With r²SCAN, we obtain for a Cd-for-Ga substitution (site 1 of 2) in Ga2 Ge3 N8 Zn3 (No. 35) (site fraction 1/4) a substitutional energy of 3.02 eV.
With vdW-DF3-opt2, we obtain for Ag1 Cu1 Ge2 La1 (No. 119) a density of electronic states g(E) within roughly 0.2 eV on either side of the Fermi level of 0.273 states/eV per atom.
With GGA-PBEsol, we obtain for Mg2 N3 Ta1 (No. 15) an incompressibility of 154 GPa.
Calculations on S3 Se9 Ta4 (No. 6) with OFR2 (remark: doubtful: it includes the strain energy of another functional's geometry) yield an alloy formation enthalpy from the P21/m parent compounds TaSe₃ and TaS₃ of 7.553 meV per atom.
With HSE, we obtain for the (110) surface of I5 Na4 Rb1 (No. 12) (slab thickness = 8.8 Å) an ionisation energy of 6.53 eV.
With GGA-PBEsol, we obtain for In1 Ni1 O3 (No. 62) (remark: doubtful) a mean atomic volume of 10.0 Å3/atom.
Calculations on a (001) film of CaRuO3 (about 8 Å thick, with S for the outermost O) with r²SCAN yield a net magnetization of 0.27 μB per atom.
Calculations on CuF3 (Im-3) with r²SCAN yield a density of electronic states g(E) within roughly 0.4 eV on either side of the Fermi level of 0.357 states/eV per atom.
With WC, we obtain for a La-for-Y substitution in Al6 Y1 (No. 125) (site fraction 1/4) (remark: doubtful: it includes the strain energy of another functional's geometry) a substitutional energy of -0.08 eV.
With r²SCAN, we obtain for a neutral missing Te atom in Ni2 Te1 Y2 (No. 187) (35 atoms/cell) a density of electronic states g(E) within roughly 0.4 eV on either side of the Fermi level of 0.880 states/eV per atom.
Calculations on Co1 Cu2 Ni1 (No. 160) with GGA-PBEsol (remark: without LO-TO splitting) yield an ω_max(Γ) of 294 cm^-1.
Calculations on a Sn-for-Pb substitution (6-fold site) in shandite-type Pd₃Pb₂Se₂ (site fraction 1/8) with r²SCAN yield an a-axis length of 6.022 Å, a unit-cell edge length c of 14.49 Å, an average nearest-neighbor distance at the 6-coordinate dopant site of 2.842 Å and a per-atom volume change ΔV/V_0 of -0.461 %.
Calculations on a Hg-for-Al substitution in Al1 C2 Nb4 P1 (No. 187) (site fraction 1/4) with PET-OMat-S (machine-learned potential) yield a substitutional energy of 0.85 eV.
With GGA-PBEsol, we obtain for Cr substituting for Zn in Cu2ZnGeTe4 (I-42m) (1 in 4) a substitutional energy of 1.42 eV.
With GGA-PBEsol, we obtain for the (101) surface of Ag2 In1 Y3 (No. 123) (slab thickness = 6.8 Å) a γ_surf of 1.28 J m⁻².
With HSE, we obtain for a neutral missing Np atom in Cu1 Np1 O1 P1 (No. 129) (32 atoms/cell) a total spin magnetic moment of the cell of 19.07 μB and a max. atomic spin moment m_s of 2.564 μB.
Calculations on a neutral interstitial Cu atom in Pt4 Se8 Te2 Ti1 (No. 156) (45 atoms/cell) with r²SCAN yield a density of electronic states g(E) within roughly 0.4 eV on either side of the Fermi level of 0.326 states/eV per atom, a spin polarisation in the vicinity of the Fermi level of 20.72 %, a total spin magnetic moment of the cell of 1.073 μB and a max. atomic spin moment m_s of 0.374 μB.
Calculations on the (110) surface of NbCrN (P4/nmm) (6.4 Å film) with HSE yield a density of electronic states g(E) within roughly 0.2 eV on either side of the Fermi level of 0.313 states/eV per atom.
With r²SCAN, we obtain for the (110) surface of Ge3 Si3 V1 W2 (No. 107) (slab thickness = 6.8 Å) a γ_surf of 2.06 J m⁻².
Calculations on ScFeIrRh (F-43m) with GGA-PBEsol yield a mean atomic volume of 14.6 Å3/atom.
With optPBE-vdW, we obtain for Sb substituting for In in rock-salt InAs (Fm-3m) (1 in 27) (remark: doubtful: it includes the strain energy of another functional's geometry) a substitutional energy of 0.27 eV.
Calculations on Ag2 Ca1 (No. 15) with r²SCAN yield a density of electronic states g(E) within roughly 0.4 eV on either side of the Fermi level of 0.377 states/eV per atom.
Calculations on the (001) surface of Pb1 Te2 (No. 58) (slab thickness = 9.5 Å) with GGA-PBEsol yield an ionisation energy of 4.44 eV.
Calculations on neutral Ca on the Ag site (next to 5 Ag, 3 Ca and 4 Zn) in Ag5 Ca2 Zn5 (No. 47) (24 atoms per supercell, pure elements as reference) with r²SCAN+rVV10 yield a defect formation enthalpy ΔH_f of 0.89 eV.